Formula & System & Functional & Remark & Result \\
\hline
chlorine at the Σ5 (310)[001] symmetric tilt grain boundary in fcc rhodium & areal solute density 1/0.91 nm⁻² & DFT-PBEsol & only its sign in r2SCAN was checked against measurements & Rice-Wang ΔW$_{sep}$ per solute, most favorable free-surface site on either side of the fracture (< 0 embrittling) -3.81 eV \\
Al in place of Si at the B20 CoSi(001) ∥ O-terminated α-quartz SiO$_{2}$(0001) coincidence interface & A = 1.54 nm² per solute, coincidence lattice of 8:7 surface meshes, azimuthal rotation 0°, SiO$_{2}$ strained by 2.9% and 1.8% & DFT-PBEsol & the same calculation in r2SCAN missed its lab check; an idealized interface, with no sites tried inside the SiO2; the partner has distorted; the host has moments that may be an artifact; the interface was relaxed in a higher electronic state; the conductor would break within itself first; the fracture surfaces are metastable; the bare oxygen-rich face may have a lower form & Rice-Wang ΔW$_{sep}$ per solute, solute retained on the cleaved CoSi surface (< 0 embrittling) 0.50 eV \\
H solute at the (11$\bar{2}$1)[1$\bar{1}$00] symmetrical tilt grain boundary in hcp Ru & areal solute density 1/0.84 nm⁻² & DFT-PBEsol & only its sign in r2SCAN was checked against measurements & Rice-Wang ΔW$_{sep}$ per solute, most favorable free-surface site on either side of the fracture (< 0 embrittling) -0.92 eV \\
interstitial B atom at the Σ5 (310)[001] symmetric tilt boundary of L1₂ Al$_{3}$Sc & areal solute density 1/1.06 nm⁻² & DFT-r2SCAN & not checked against measurements & Rice-Wang ΔW$_{sep}$ per solute, most favorable free-surface site on either side of the fracture (< 0 embrittling) -0.10 eV; change in work of separation per unit area (solute at its most stable site on either fracture surface) -0.02 J m-2; fracture-surface segregation energy, lowest over the sites of both surfaces, relative to interstitial solute in bulk Al$_{3}$Sc (negative = attractive) -1.15 eV \\
Si at the fcc Cu Σ13 (320)[001] symmetric tilt boundary & areal solute density 1/0.69 nm⁻² & DFT-r2SCAN & only its sign was checked against measurements & Rice-Wang ΔW$_{sep}$ per solute, most favorable free-surface site on either side of the fracture (< 0 embrittling) -0.14 eV; change in work of separation per unit area (solute at its most stable site on either fracture surface) -0.03 J m-2 \\
interstitial C at the coincidence interface of tetragonal MoSi2(110) with bcc Ta(110) & 1.06 nm² of interface per solute atom, supercell with 3:7 surface cells, rotation angle 24.7°, in-plane strains in Ta of 1.4% and -3.1% & RPBE & the same calculation in r2SCAN missed its lab check; an idealized interface, with no sites tried inside the Ta; the conductor would break within itself first & change in Griffith work of interfacial separation per solute atom (Rice-Wang, negative if embrittling), solute on the tantalum fracture surface -0.83 eV \\
Cl-doped Σ11 (113)[1$\bar{1}$0] symmetric tilt grain boundary in fcc Ir & areal solute density 1/0.86 nm⁻² & RPBE & only its sign in r2SCAN was checked against measurements & Rice-Wang ΔW$_{sep}$ per solute, most favorable free-surface site on either side of the fracture (< 0 embrittling) -5.54 eV \\
zirconium segregated at the Mo(001)∥TiN(001) coincidence interface & A = 0.79 nm² per solute, coincidence lattice of 8:9 surface meshes, azimuthal rotation 45°, TiN strained by -0.7% and -0.7% & RPBE & the same calculation in r2SCAN missed its lab check; an idealized interface, with no sites tried inside the TiN & Rice-Wang ΔW$_{sep}$ per solute, solute retained on the cleaved TiN surface (< 0 embrittling) 4.22 eV \\
Si at the coincidence interface of Mo(110) with Ta-terminated WC-type TaN(0001) & one solute atom per 1.05 nm², matched at 15:14 surface cells, rotated by 0.4°, TaN strained by 1.4% and -0.7% & RPBE & the same calculation in r2SCAN missed its lab check; an idealized interface, with no sites tried inside the TaN & Rice-Wang ΔW$_{sep}$ per solute, solute retained on the cleaved TaN surface (< 0 embrittling) 0.01 eV \\
Cl substituting for Si at the metastable form of the coincidence interface of C54 TiSi2(001) with N-terminated wurtzite AlN(000-1) & one solute atom in 0.79 nm², cells matched 4:9 at the surfaces, in-plane twist 0.1°, AlN strains 2.5% and 1.9%, abc setting ordered shortest to longest & RPBE & the same calculation in r2SCAN missed its lab check; an idealized interface, with no sites tried inside the AlN; the clean interface may be only metastable; the conductor would break within itself first & Rice-Wang ΔW$_{sep}$ per solute, solute retained on the cleaved TiSi$_{2}$ surface (< 0 embrittling) -1.75 eV \\
Co at the coincidence interface of Ir(111) with Si-terminated 3C-SiC(111) & one solute atom per 0.77 nm², matched at 4:3 surface cells, rotated by 30°, SiC strained by 1.9% and 1.9% & DFT-PBEsol & the same calculation in r2SCAN missed its lab check; an idealized interface, with no sites tried inside the SiC; the conductor would break within itself first & change in Griffith work of interfacial separation per solute atom (Rice-Wang, negative if embrittling), solute on the iridium fracture surface -0.06 eV \\
Ti at the coincidence interface of Cu(111) with bcc Ta(110) & one solute atom per 0.78 nm², matched at 14:10 surface cells, rotated by 10.2°, Ta strained by 3.1% and -2.7% & RPBE & the same calculation in r2SCAN missed its lab check; an idealized interface, with no sites tried inside the Ta; the conductor would break within itself first & change in Griffith work of interfacial separation per solute atom (Rice-Wang, negative if embrittling), solute on the copper fracture surface 0.25 eV \\